According to r2SCAN meta-GGA, the (211) surface of tetragonal CaTiO3 [I4/mcm] has an E_surf of 1.2 J m⁻².